Simulation summary

Formula  Symmetry  Case  Method  Remark  Result
α-cristobalite SiO$_2$(101) surface with 4.9 single silanol groups per nm²  -  O atom (in C3H9O5Si; bonded to C and Si; accepting an H bond from O; one of 2 alike) of the adsorbed product of the step O-SiMe(OMe)2* + O3 → O-Si(OMe)2(OOOMe)* (earlier: SiMe(OMe)3 binds at O-H and loses OMe as MeOH), at a coverage of 0.61/nm²  r2SCAN ΔSCF on r2SCAN+rVV10 geometries  not checked against measurements; the product may have lower forms  core-level O 1s binding-energy shift (relative to O bonded to C and Si in gaseous SiMe(OMe)3) 0.69 eV; initial-state part of the O 1s shift (relative to O bonded to C and Si in gaseous SiMe(OMe)3) 1.45 eV; final-state (screening) part of the O 1s shift (relative to O bonded to C and Si in gaseous SiMe(OMe)3) -0.76 eV
a-HfO$_2$/a-SiO$_2$ stack  -  added O atom (bonded to 4 Hf at 2.13 to 2.39 Å; 1.7 Å into the amorphous HfO2 from the interface) at interstitial O (charge +2; 1.8 Å into the amorphous HfO2 from the interface) in a stack  r2SCAN ΔSCF on HSE06 geometries  atoms' shifts narrowly missed their lab check; one small model of the interface; includes a wider rearrangement of the stack; atoms move off their sites  O 1s core-electron binding energy shift (ΔCEBE), zeroed at the interior average of the amorphous HfO$_2$ film without the defect 0.88 eV
a-Al$_2$O$_3$/a-InGaZn$_4$O$_7$ stack  -  O atom (bonded to 2 Al at 1.73 Å and 1 Zn at 1.94 Å; bonded to the added Zn; 3.7 Å into the amorphous Al2O3 from the interface) at Zn on Al's site (charge -1; 5.2 Å into the amorphous Al2O3 from the interface) in a stack  HSE06 ΔSCF  atoms' shifts narrowly missed their lab check; one small model of the interface  O 1s core-level shift (CLS) referenced to the same atom in the defect-free cell -1.30 eV
a-Al$_2$O$_3$/a-InGaZnO$_4$ stack  -  O atom (bonded to 1 S at 1.61 Å and 2 Ga at 1.96 to 2.05 Å; bonded to the added S; 2.5 Å into the amorphous InGaZnO4 from the interface) at an O vacancy with added S (charge +6; 2.3 Å into the amorphous InGaZnO4 from the interface) in a stack  PBEsol ΔSCF on HSE06 geometries  atoms' shifts narrowly missed their lab check; one small model of the interface; includes a wider rearrangement of the stack; an unsure alignment; atoms move off their sites; the passivant doesn't stay bonded at the defect  O 1s core-electron binding energy shift (ΔCEBE), zeroed at the interior average of the amorphous InGaZnO$_4$ film without the defect 3.22 eV; initial-state contribution to the O 1s core-level shift relative to the mean line position inside defect-free amorphous InGaZnO$_4$ 2.79 eV; final-state contribution to the O 1s core-level shift relative to the mean line inside defect-free amorphous InGaZnO$_4$ 0.43 eV
amorphous In-Zn oxide (In:Zn = 2:1)  -  O atom (neighbours Zn at 1.96 Å (which has 5 O), In at 2.07 Å (5 O), In at 2.25 Å (6 O), In at 2.30 Å (6 O)), defect-free, quenched sample 5  r2SCAN ΔSCF  not checked against measurements; a learned potential made the glass  XPS chemical shift ΔE$_b$ of the O 1s level relative to its mean in the defect-free film -0.09 eV
amorphous Al$_2$O$_3$ on cubic bixbyite In$_2$O$_3$(001)  -  O atom (bonded to 1 Al at 1.80 Å and 2 In at 2.08 to 2.14 Å; 2.9 Å from the defect's centre; 0.1 Å into the amorphous Al2O3 from the interface) at an O vacancy with added Cl (charge +1; 2.5 Å into the bixbyite In2O3 from the interface) in a stack  PBEsol ΔSCF on HSE06 geometries  atoms' shifts narrowly missed their lab check; one small model of the interface; includes a wider rearrangement of the stack; includes this model's interface dipole  core-level O 1s binding-energy shift (relative to the mean line inside the bixbyite In2O3 without the defect) 0.10 eV; initial-state part of the O 1s shift (relative to the mean line inside the bixbyite In2O3 without the defect) -0.43 eV; final-state (screening) part of the O 1s shift (relative to the mean line inside the bixbyite In2O3 without the defect) 0.53 eV
amorphous gallium-zinc oxide (1:5 Ga:Zn)  -  O atom (neighbours Zn at 1.92 Å (which has 4 O), Zn at 1.96 Å (4 O), Zn at 2.04 Å (5 O), Zn at 2.07 Å (4 O)), pristine structure from quench run 3  LAK ΔSCF on r2SCAN geometries  not checked against measurements; a learned potential made the glass  XPS chemical shift ΔE$_b$ of the O 1s level relative to its mean in the defect-free film -0.14 eV
tetragonal strontium titanium trioxide  I4/mcm, no. 140  substitutional gold impurity at the titanium site, charge -1, atom: O with 1 Ti at 1.95 Å, 1 Au at 2.01 Å and 4 Sr at 2.59 to 2.98 Å, 2.0 Å from the defect  r2SCAN ΔSCF  such values missed their lab check  O 1s core-level shift relative to the same site in the perfect crystal 0.36 eV; ΔE$_B$(O 1s) relative to the perfect-crystal O site average 0.35 eV; initial-state contribution to the O 1s core-level shift relative to the same site in the perfect crystal 0.57 eV; final-state contribution to the O 1s core-level shift relative to the same site in the perfect crystal -0.21 eV
SiO$_2$ with an underlying Si$_3$N$_4$ layer  -  added O atom (bonded to 2 Si at 1.61 to 1.63 Å with an angle of 123°; 0.5 Å into the amorphous Si3N4 from the interface) at interstitial O (charge 0; 0.5 Å into the amorphous Si3N4 from the interface) in a stack  HSE06 ΔSCF  atoms' shifts narrowly missed their lab check; one small model of the interface; includes this model's interface dipole  O 1s core-electron binding energy shift (ΔCEBE), zeroed at the interior average of the amorphous SiO$_2$ film without the defect -0.72 eV
amorphous Ga-Zn oxide (Ga:Zn = 2:1)  -  O atom (neighbours Ga at 1.81 Å (which has 4 O), Ga at 1.90 Å (3 O), Zn at 1.90 Å (4 O); 2.82 Å from the defect) at an O vacancy holding one H (charge -1; as H on metal; the missing O was bonded to 2 Ga and 1 Zn; nearest metals Ga at 1.6 Å, Zn at 1.8 Å, Ga at 3.1 Å, Zn at 3.4 Å and Ga at 3.5 Å)  HSE06 ΔSCF on r2SCAN geometries  not checked against measurements; a learned potential made the glass; metals trap two of the electrons; without the cell's charged background, about 0.2 eV higher per unit of positive charge  XPS chemical shift ΔE$_b$ of the O 1s level relative to its mean in the defect-free film -0.68 eV
a-HfO$_2$/a-In$_3$GaZn$_2$O$_8$ stack  -  O atom (bonded to 2 Hf at 1.97 to 2.04 Å and 1 Zn at 2.08 Å; 2.5 Å from the defect's centre; 1.6 Å into the amorphous HfO2 from the interface) at interstitial O (charge -2; 0.7 Å into the amorphous HfO2 from the interface) in a stack  PBEsol ΔSCF on HSE06 geometries  atoms' shifts narrowly missed their lab check; one small model of the interface; includes a wider rearrangement of the stack  O 1s core-level shift (CLS) referenced to the same atom in the defect-free cell -0.37 eV; contribution of initial-state effects to the oxygen 1s XPS shift compared with the same atom without the defect -0.45 eV; contribution of final-state screening to the oxygen 1s XPS shift compared with the same atom without the defect 0.08 eV
orthorhombic Hf0.5Zr0.5O2(100) on amorphous SiO2  -  O atom (bonded to 1 Si at 1.63 Å, 1 Zr at 2.15 Å and 1 Hf at 2.24 Å; 2.8 Å from the defect's centre; at the interface) at an O vacancy (charge -2; 0.4 Å into the orthorhombic Hf0.5Zr0.5O2 from the interface) in a stack  r2SCAN ΔSCF on HSE06 geometries  atoms' shifts narrowly missed their lab check; one small model of the interface; the alloy is an ordered stand-in  O 1s core-level shift (CLS) referenced to the same atom in the defect-free cell -2.68 eV
adsorbate-free Al (111) facet  -  O atom (bonded to C, and to Al of the surface) of intact adsorbed HCOOH, at a coverage of 0.91/nm²  RPBE ΔSCF on r2SCAN+rVV10 geometries  not checked against measurements  O 1s binding energy shift relative to O bonded to C in gas-phase HCOOH (work function of the adsorbate-free surface added) -3.74 eV
magnesium monoxide (MgO)  -  substitutional gallium impurity at the magnesium site paired with a substitutional gallium impurity at the magnesium site, charge 0, atom: O with 4 Mg at 1.96 to 2.23 Å and 2 Ga at 2.00 to 2.39 Å, 2.0 Å from the defect  HSE06 ΔSCF on r2SCAN geometries  such values missed their lab check  O 1s core-level shift (CLS) referenced to the ideal bulk crystal -0.47 eV
film of Hf$_{0.5}$Zr$_{0.5}$O$_2$ on SiO$_2$-covered Si(001)  -  O atom (bonded to 2 Si at 1.61 to 1.70 Å with an angle of 160°; 1.7 Å from the defect's centre; at the Si/SiO2 interface at the channel's lower face) at a Si dangling bond (backed by two Si and one O) (charge -1; 0.1 Å into the Si from the Si/SiO2 interface at the channel's lower face) in a stack  PBEsol ΔSCF on HSE06 geometries  atoms' shifts narrowly missed their lab check; one small model of the interface  O 1s BE shift vs. the mean BE inside defect-free a-SiO$_2$ on the channel's top surface -2.07 eV; initial-state contribution to the O 1s core-level shift, referenced to the mean line in the defect-free amorphous SiO$_2$ on the channel's upper face -0.82 eV; final-state (screening) part of the O 1s shift relative to the mean line inside the amorphous SiO$_2$ on the channel's upper face without the defect -1.25 eV
adsorbate-free Rh (111) facet  -  O atom (bonded to C; O-C 1.15 Å; one of 2 alike) of intact adsorbed dicobalt hexacarbonyl tert-butylacetylene, at a coverage of 1.01/nm²  r2SCAN ΔSCF on r2SCAN+rVV10 geometries  not checked against measurements; partly dissociated, with a bond stretched by over 18%; at best metastable, as a reacted form is lower; a charge-transfer final state, so the main line may lie higher  ΔE$_B$(O 1s) + Φ(adsorbate-free surface), relative to gaseous Co2(CO)6(HC≡CtBu), O bonded to C -2.25 eV; final-state (screening) part of the O 1s shift (relative to O bonded to C in gaseous CCTBA, after adding the adsorbate-free surface's work function) -2.10 eV
monoclinic hafnium(IV) oxide  -  substitutional titanium impurity at the hafnium site paired with a substitutional yttrium impurity at the hafnium site, charge -1, atom: O with 1 Ti at 1.82 Å, 1 Hf at 2.15 Å and 1 Y at 2.24 Å, 1.8 Å from the defect  r2SCAN ΔSCF  such values missed their lab check  O 1s core-level shift relative to the same site in the perfect crystal -0.20 eV; ΔE$_B$(O 1s) relative to the perfect-crystal O site average -0.44 eV; initial-state contribution to the O 1s core-level shift relative to the same site in the perfect crystal 0.10 eV; final-state contribution to the O 1s core-level shift relative to the same site in the perfect crystal -0.30 eV
Al$_2$O$_3$ film on (0001)-oriented 4H-SiC  -  O atom (bonded to 1 C at 1.45 Å and 1 Al at 1.76 Å with an angle of 138°; 2.4 Å from the defect's centre; 0.6 Å into the amorphous Al2O3 from the interface at the C face (000-1) of 4H-SiC) at an O vacancy (charge 0; 1.8 Å into the amorphous Al2O3 from the interface at the C face (000-1) of 4H-SiC) in a stack  r2SCAN ΔSCF on HSE06 geometries  atoms' shifts narrowly missed their lab check; one small model of the interface  O 1s core-level shift (CLS) referenced to the same atom in the defect-free cell 0.20 eV
HfO$_2$/SiO$_2$/Si(001) stack with La doping in the dielectric  -  O atom (bonded to 2 Si at 1.63 to 1.64 Å with an angle of 142°; 3.8 Å from the defect's centre; 2.0 Å into the amorphous SiO2 from the SiO2/HfO2 interface nearest the channel's lower face) at a Si dangling bond (backed by two Si and one O) with added OH (charge 0; 0.7 Å into the amorphous SiO2 from the Si/SiO2 interface at the channel's lower face) in a stack  PBEsol ΔSCF on HSE06 geometries  atoms' shifts narrowly missed their lab check; one small model of the interface  O 1s core-level shift (CLS) referenced to the same atom in the defect-free cell 0.09 eV; contribution of initial-state effects to the oxygen 1s XPS shift compared with the same atom without the defect 0.13 eV; contribution of final-state screening to the oxygen 1s XPS shift compared with the same atom without the defect -0.04 eV
non-crystalline In–Ga–Zn oxide with [In]:[Ga]:[Zn] = 3:2:1  -  O atom (neighbours Ga at 1.90 Å (which has 4 O), Ga at 1.93 Å (4 O), Ga at 2.21 Å (5 O), In at 2.22 Å (6 O)), pristine structure from quench run 4  HSE06 ΔSCF on r2SCAN geometries  not checked against measurements; a learned potential made the glass  XPS chemical shift ΔE$_b$ of the O 1s level relative to its mean in the defect-free film 0.68 eV
hydroxylated hexagonal La$_2$O$_3$(0001) (10.0 OH/nm²)  -  O atom (bonded to H and C, and to La of the surface; donating an H bond to O) of intact adsorbed hexafluoroacetylacetone (enol), at a coverage of 0.83/nm²  HSE06 ΔSCF on r2SCAN+rVV10 geometries  its lab check passed, but had no case like this; one of several forms of this termination; the surface is metastable, as it has a lower form; the substrate's O line converged slowly; a bond of the surface opens; a little less sure, as it converged slowly  XPS chemical shift of O 1s from the substrate component 4.24 eV
Al$_2$O$_3$-on-GaN heterostructure with (0001) substrate orientation  -  O atom (bonded to 3 Al at 1.84 to 1.95 Å; 2.7 Å from the defect's centre; 3.2 Å into the amorphous Al2O3 from the interface at the Ga face (0001) of GaN) at an O vacancy (charge +2; 1.1 Å into the amorphous Al2O3 from the interface at the Ga face (0001) of GaN) in a stack  PBEsol ΔSCF on HSE06 geometries  atoms' shifts narrowly missed their lab check; one small model of the interface; the glass has partly ordered; includes a wider rearrangement of the stack  O 1s core-electron binding energy shift (ΔCEBE), zeroed at the interior average of the amorphous Al$_2$O$_3$ film without the defect 0.15 eV; initial-state contribution to the O 1s core-level shift relative to the mean line position inside defect-free amorphous Al$_2$O$_3$ 0.44 eV; final-state contribution to the O 1s core-level shift relative to the mean line inside defect-free amorphous Al$_2$O$_3$ -0.29 eV
non-crystalline In–Ga–Zn oxide with [In]:[Ga]:[Zn] = 5:1:3  -  hydroxyl's O at interstitial H (charge +1)  r2SCAN ΔSCF  a learned potential made the glass; without the cell's charged background, about 0.2 eV higher per unit of positive charge; some sites aren't minima in HSE06; some sites include a lasting rearrangement of the glass  O 1s core-level shift (CLS) averaged over 25 sites and referenced to the mean O binding energy in the defect-free film 1.41 eV; E$_b$(O 1s, lowest of 25 sites) − E$_b$(O 1s, defect-free film mean) 0.69 eV; O 1s core-level shift (CLS) from the mean O 1s BE of the defect-free film, maximum across 25 sites 2.03 eV; mean O 1s binding-energy shift of the 8 sites coordinated by 2 In and 1 Zn, referenced to the mean for O in the defect-free film 1.38 eV; average O 1s binding energy shift of the 7 O atoms coordinated by 3 In, with respect to the O average in the defect-free film 1.32 eV
a-HfO$_2$/a-InGa$_3$Zn$_2$O$_8$ stack  -  O atom (bonded to 1 Ga at 1.86 Å, 1 Hf at 2.08 Å and 1 In at 2.12 Å; 2.1 Å from the defect's centre; 1.8 Å into the amorphous InGa3Zn2O8 from the interface) at a Ga vacancy with added 3 H (charge +3; spin moment 1 μB; 2.4 Å into the amorphous InGa3Zn2O8 from the interface) in a stack  r2SCAN ΔSCF on HSE06 geometries  atoms' shifts narrowly missed their lab check; one small model of the interface; the mean of any spin-split line; includes a wider rearrangement of the stack; an unsure alignment; atoms move off their sites  O 1s core-electron binding energy shift (ΔCEBE), zeroed at the interior average of the amorphous InGa$_3$Zn$_2$O$_8$ film without the defect 0.69 eV
a-SiO$_2$/a-InGaZnO$_4$ stack  -  O atom (bonded to 1 H at 0.97 Å and 2 In at 2.09 to 2.17 Å; bonded to the added H; 0.9 Å into the amorphous InGaZnO4 from the interface) at a Ga vacancy with added 3 H (charge 0; 3.0 Å into the amorphous InGaZnO4 from the interface) in a stack  r2SCAN ΔSCF on HSE06 geometries  atoms' shifts narrowly missed their lab check; one small model of the interface; includes a wider rearrangement of the stack; an unsure alignment; atoms move off their sites  O 1s core-electron binding energy shift (ΔCEBE), zeroed at the interior average of the amorphous InGaZnO$_4$ film without the defect 1.14 eV
a-In$_2$O$_3$  -  O atom (of a hydroxyl; neighbours In at 2.24 Å (which has 5 O), In at 2.33 Å (6 O), In at 2.34 Å (6 O); H at 0.971 Å; 0.97 Å from the defect) at interstitial H (charge -1; as a hydroxyl; nearest metals In at 2.5 Å, In at 2.6 Å, In at 2.6 Å, In at 2.7 Å and In at 3.0 Å)  HSE06 ΔSCF on r2SCAN geometries  a learned potential made the glass; it may ionize in a larger cell; metals trap two of the electrons, and in HSE06 such forms are almost never as stable as charge +1; includes a lasting rearrangement of the glass; without the cell's charged background, about 0.2 eV higher per unit of positive charge  XPS chemical shift ΔE$_b$ of the O 1s level relative to its mean in the defect-free film 1.60 eV
a-HfO$_2$/a-InGaZnO$_4$ stack  -  O atom (bonded to 1 H at 0.97 Å and 2 Hf at 2.09 to 2.22 Å; bonded to the added H; 6.0 Å into the amorphous HfO2 from the interface) at an O vacancy with added 2 H (charge +4; 5.3 Å into the amorphous HfO2 from the interface) in a stack  HSE06 ΔSCF  atoms' shifts narrowly missed their lab check; one small model of the interface; includes a wider rearrangement of the stack; the passivant doesn't stay bonded at the defect  O 1s core-level shift (CLS) referenced to the same atom in the defect-free cell 2.37 eV
non-crystalline In–Ga–Zn oxide with [In]:[Ga]:[Zn] = 4:1:1  -  O atom (neighbours In at 2.02 Å (which has 5 O), In at 2.13 Å (5 O), In at 2.15 Å (5 O); 3.08 Å from the defect) at interstitial H (charge -1; as H on metal; nearest metals Zn at 1.8 Å, In at 1.8 Å, Zn at 3.2 Å, Ga at 3.4 Å and Ga at 3.7 Å)  LAK ΔSCF on r2SCAN geometries  not checked against measurements; a learned potential made the glass; usually not the lowest form at this charge; includes a lasting rearrangement of the glass; without the cell's charged background, about 0.2 eV higher per unit of positive charge  XPS chemical shift ΔE$_b$ of the O 1s level relative to its mean in the defect-free film -0.57 eV
amorphous indium-zinc oxide (5:1 In:Zn)  -  O atom (neighbours In at 2.14 Å (which has 6 O), In at 2.15 Å (7 O), In at 2.19 Å (6 O), In at 2.26 Å (5 O)), pristine structure from quench run 6  LAK ΔSCF on r2SCAN geometries  not checked against measurements; a learned potential made the glass  XPS chemical shift ΔE$_b$ of the O 1s level relative to its mean in the defect-free film 0.00 eV
ordered Hf$_{0.5}$Zr$_{0.5}$O$_2$  Pc, no. 7  substitutional aluminum impurity at the zirconium site paired with a substitutional tantalum impurity at the hafnium site, polar orthorhombic phase, Hf and Zr in alternate (001) planes, charge 0, atom: O with 1 Ta at 1.94 Å, 1 Zr at 2.06 Å and 1 Hf at 2.17 Å, 1.9 Å from the defect  PBEsol ΔSCF on r2SCAN geometries  such values missed their lab check  O 1s core-level shift relative to the same site in the perfect crystal -0.14 eV; ΔE$_B$(O 1s) relative to the perfect-crystal O site average 0.08 eV
pristine AlN (10$\bar{1}$0) facet  -  O atom (in C4H10AlO; bonded to C and Al, and to Al of the surface) of reacted AlMe2(OiPr) (split into C4H10AlO (on Al and N) and CH3 (on Al)), at a coverage of 0.59/nm²  HSE06 ΔSCF on r2SCAN+rVV10 geometries  not checked against measurements; other products may be lower  O 1s core-electron binding energy shift (ΔCEBE) from O bonded to both C and Al in an isolated (CH3)2AlOCH(CH3)2 molecule 0.41 eV
a-Ga$_2$O$_3$  -  O atom (of a hydroxyl; neighbours Ga at 1.88 Å (which has 4 O), Ga at 1.88 Å (5 O); H at 1.015 Å; 1.01 Å from the defect) at interstitial H (charge -1; as a hydroxyl; nearest metals Ga at 2.4 Å, Ga at 2.4 Å, Ga at 2.5 Å, Ga at 3.0 Å and Ga at 3.2 Å)  HSE06 ΔSCF on r2SCAN geometries  a learned potential made the glass; metals trap two of the electrons; without the cell's charged background, about 0.2 eV higher per unit of positive charge  XPS chemical shift ΔE$_b$ of the O 1s level relative to its mean in the defect-free film 1.50 eV